First-principles data

DFT-PBEsol run on diffusion of W along a Σ9 (114)[1-10] symmetrical tilt grain boundary in body-centred cubic Mo (remark: the same calculation in r2SCAN missed its lab check) finished: diffusion barrier of the W_MoV_Mo pair along [1-10] = 1.33 eV, diffusion barrier of the W_MoV_Mo pair along [22-1] = 1.33 eV, E_m(W_i) along [1-10], interstitial or interstitialcy = 1.02 eV, E_m(W_i) along [22-1], interstitial or interstitialcy = 1.10 eV